Calculated properties

r2SCAN gives an O atom (bonded to 2 In and 1 Ga; 3.90 Å from the defect) at an O vacancy holding one H (charge +1; as H on metal; the missing O was bonded to 1 In and 2 Zn; nearest metals Zn at 1.8 Å, In at 2.2 Å, Zn at 2.3 Å, In at 2.8 Å and Ga at 3.1 Å) in InGaZnO₄ quenched into the amorphous state at 270 K ps⁻¹ (remark: such values missed their lab check; a learned potential made the glass; includes a lasting rearrangement of the glass) a quadrupole coupling C_Q of ¹⁷O of 3.83 MHz and a field-gradient asymmetry η of 0.31.